First-principles data

We ran DFT-r2SCAN on WO3 (tungstic oxide) (P6mm, no. 183) and found that its formation energy is -2.30 eV atom⁻¹. In experiments on WO3 (P21/c), the formation enthalpy is -201.45 kcal/mol, or -2.1839 eV/atom (298 K, yellow form). When PdBe5 (F-43m, no. 216) is calculated with DFT-r2SCAN, the formation energy is -0.32 eV atom⁻¹. When HfMoO4(TeO3) (P21/m, no. 11) is calculated with r2SCAN+D4, the formation energy is -2.31 eV atom⁻¹. When NbNiP (Pnma, no. 62) is calculated with DFT-r2SCAN, the formation energy is -0.91 eV atom⁻¹. We ran DFT-r2SCAN on Y2TaReN6 (Pmn21, no. 31) and found that its formation energy is -1.13 eV atom⁻¹. When Pb2InBr4Cl (I4/mcm) is calculated with r2SCAN+rVV10, the formation energy is -1.06 eV atom⁻¹. When Sr2MnAs2 (Ibam, no. 72) is calculated with r2SCAN+rVV10, the formation energy is -1.19 eV atom⁻¹. We ran r2SCAN+rVV10 on UO2Br2 (uranyl dibromide) (Pnma, no. 62) and found that its formation energy is -2.37 eV atom⁻¹. In experiments on UO2Br2 (phase not stated), the formation enthalpy is -276.6 kcal/mol, or -2.399 eV/atom (298 K).